{"formula": "AlN", "case": "Mn_Al, charge 0, spin 2, about C3v symmetry, nucleus: Al with 4 N at 1.89 to 1.90 Å, 3.06 Å from the atom with the most spin, mean of 3 alike", "xc": "DFT-HSE06", "remark": "the isotropic part lacks core polarization", "isotropic component of the aluminum-27 hyperfine interaction [MHz]": 1.62, "²⁷Al anisotropic hyperfine constant b (A∥ = a + 2b) [MHz]": 0.69}